First-principles data

* rhombohedral InAlSb₂ [R3m], +2% biaxial strain in the (0001) plane: HSE calculated smallest direct gap 0.825 eV